Crystal, Space group, System, Method, Remark, Result
Mg2C3, C2/m, "Si substituting for C (5-fold site), 1 in 36", r2SCAN meta-GGA, -, energy of substitution 2.53 eV
rhombohedral B2O6PtSr, "R-3, No. 148", "aluminum-on-boron substitution (AlB), 1 of 8 replaced", GW (G0W0 from PBE), -, computed largest gap near EF 3.841 eV; computed ε(lowest unoccupied) − ε(highest occupied) 3.841 eV
Co4Ni2Cu, P3m1, "Ag substituting for Ni (site 3 of 4), 8.33% Ag", DFT (PBEsol), -, cell parameter a 2.472 Å; length of lattice vector c 28.23 Å; average distance from the dopant site to its 12 nearest neighbors 2.520 Å; per-atom volume change ΔV/V0 1.550 %
orthorhombic Ag3BrI2 (100) surface, "Imm2, No. 44", 11.3 Å thin film, HSE06 hybrid DFT, -, IP 6.61 eV
monoclinic CaAu3Sn3 intermetallic, "P21/m, No. 11", "(010) surface, 4.7 Å thin film", r2SCAN meta-GGA, doubtful, DOS near EF (about ±0.2 eV) 0.291 states/eV per atom
triclinic hafnium tungsten oxide HfWO5, "P1, No. 1", -, r2SCAN meta-GGA, -, computed E_gap 1.21 eV
ScAlN2, P2/m, "neutral N vacancy (site 3 of 4), 24-atom cell", HSE06 hybrid DFT, -, computed largest gap near EF 0.809 eV; computed ε(lowest unoccupied) − ε(highest occupied) 0.000 eV
trigonal ordered Na0.5Li0.5BeP (11-20) surface, "P-3m1, No. 164", 7.3 Å thin film, HSEsol, -, computed E_gap 2.14 eV
MgHg2Te3, Cmc21, "(100) surface, 13.7 Å film", DFT-LDA, doubtful: it includes the strain energy of another functional's geometry, γ_surf 0.21 J m-2
rhombohedral AsB4PSb2, "R3m, No. 160", -, DFT (PBEsol), -, volume 15.1 Å³ per atom
monoclinic Ir8Rh2Co intermetallic, "C2/m, No. 12", -, r2SCAN meta-GGA, -, volume 13.9 Å³ per atom
delta-AuSn, "P63/mmc, No. 194", "arsenic-on-gold substitution (AsAu), 1 of 16 replaced", r2SCAN meta-GGA, -, DOS near EF (about ±0.4 eV) 0.364 states/eV per atom
monoclinic Ru2Rh2Co3 intermetallic, "Cm, No. 8", -, PBEsol+DMFT, -, largest persistent d-electron local moment in the paramagnet 0.897 μ_B; largest equal-time local magnetic moment of any d shell 1.687 μ_B; ratio of the quasiparticle effective mass to the band mass 1.949
monoclinic Ba2BiO6Ta, -, "ruthenium-on-tantalum substitution (RuTa), 1 of 4 replaced", N12, doubtful: it includes the strain energy of another functional's geometry, energy of substitution 7.32 eV
rhombohedral hafnium indium carbide, "R3m, No. 160", -, HSE12s, -, DOS near EF (about ±0.2 eV) 0.204 states/eV per atom; average vF 7.233 10⁵ m/s
tetragonal Sc3CoIn2 intermetallic, "P4/mmm, No. 123", "(110) surface, 9.0 Å thin film", MACE-MPA-0 (machine-learned potential), -, γ_surf 1.11 J m-2
Li2TaNbO6, P4mm, "Mo substituting for Nb, 1 in 4", r2SCANh, -, computed largest gap near EF 1.534 eV; computed ε(lowest unoccupied) − ε(highest occupied) 1.435 eV; M_tot per cell 1 μ_B; largest local spin magnetic moment μ_spin 0.799 μ_B
tetragonal La2PdCu3Al4 intermetallic, "P-4m2, No. 115", "neutral copper monovacancy (VCu) (4-fold site), calculated in a cell of 40 atoms", DFT (PBEsol), -, DOS near EF (about ±0.4 eV) 0.638 states/eV per atom
trigonal zirconium titanium niobium nitride Zr2TiNb3N6, "P3m1, No. 156", "neutral titanium-on-niobium antisite defect (TiNb) (site 2 of 3), calculated in a cell of 48 atoms", HSE06 hybrid DFT, -, DOS near EF (about ±0.4 eV) 0.285 states/eV per atom
TiCu7Al5, C2, "neutral Al vacancy (next to 6 Al, 7 Cu and 1 Ti), 26-atom cell", DFT (PBEsol), -, DOS near EF (about ±0.4 eV) 0.457 states/eV per atom
TaNb2W5, I4/mmm, "neutral Nb vacancy, 32-atom cell, from the pure elements", PET-MAD-S 1.6 (machine-learned potential), -, energy of formation 4.59 eV
orthorhombic calcium magnesium selenide Ca2MgSe3 (100) surface, "Immm, No. 71", 6.1 Å thin film, DFT (PBEsol), -, IP 4.10 eV
monoclinic Sr2Ag intermetallic, "C2/m, No. 12", "(110) surface, 12.0 Å thin film", r2SCAN meta-GGA, -, work function 2.50 eV
ZrAgAl, P63/mmc, "Zn substituting for Al, 1 in 12", DFT-LDA, -, DOS near EF (about ±0.4 eV) 0.731 states/eV per atom